Computed values

According to PET-OMat-S (machine-learned potential), LaAu4Sn (F-43m) (remark: without LO-TO splitting) has an ω_max(Γ) of 174 cm^-1.